Simulation summary

Compound	Symmetry	Case	Method	Result
La3NOS2	C2/m	Br substituting for S (6-fold site), 1 in 8	DFT (LDA)	calculated largest gap near E_F 1.818 eV; calculated HOMO-LUMO energy gap ΔE_HL 0.000 eV
GaZn2Y	P63/mmc	-	DFT-PBEsol	calculated band-gap energy 0.00 eV